First-principles data

We ran r2SCAN+D3(BJ) on CdHg3O4 [Pm] (-2% isotropic strain within the (010) plane) (remark: without LO-TO splitting) and found that its highest optical phonon frequency at Γ is 608 1/cm.

When yttrium niobate [F-43m] is calculated with PBEsol+D3(BJ)-ATM (remark: without LO-TO splitting), the highest optical phonon frequency at Γ is 956 1/cm. Experimentally, YNbO4 (M fergusonite (monoclinic), C2/c) has a highest zone-centre phonon of 832 cm⁻¹ (Raman-active modes only, Raman spectroscopy).